DFT results

Formula; Symmetry; Case; Functional; Remark; Result
CuZn3Ga; Cmcm; (010) surface, 17.2 Å film; HSE06; -; calculated bandgap 0.00 eV
Y₃Ag₂In; No. 123; -; PET-OMAD-S (machine-learned potential); -; formation energy -0.42 eV/atom
Nb2CoNi3; P63/mmc; (10-10) surface, 4.1 Å film; PBEsol; -; net spin moment 0.00 μ_B/atom
CrMn₂Si; No. 225; (110) surface plane, 3.9 Å film; PBEsol+SOC; doubtful; work function 4.78 eV
YCuSTe; No. 14; -; PBEsol; -; cell volume per atom 20.7 Å³/atom
TaV₅Cr₂; No. 139; -; AM05; doubtful: it includes the strain energy of another functional's geometry; formation energy 0.01 eV/atom
Mg5Ga2; C2/c; (001) surface, 11.3 Å film; PBEsol; -; work function 3.87 eV
ReW₂Ni₁₂; No. 87; -; r²SCAN; -; cell volume per atom 11.3 Å³/atom